We ran r²SCAN+rVV10 on a surface Ru atom (bonded to 3 H and 9 Ru, and to Si of the adsorbate; 0.2 Å above the adsorbate-free surface's top heavy atom; one of 2 alike) beside intact adsorbed SiH3 on Ru(0001), with a full layer of H in fcc hollows (coverage 0.99 per nm²) (remark: a bond of the surface opens) and found that its length of the shortest ruthenium–hydrogen bond is 1.67 Å, its longest Ru–H bond length is 1.87 Å, its shortest Ru-Ru bond distance is 2.69 Å, its longest Ru–Ru bond length is 2.78 Å and its Ru(surface)-Si(adsorbate) bond distance is 2.42 Å.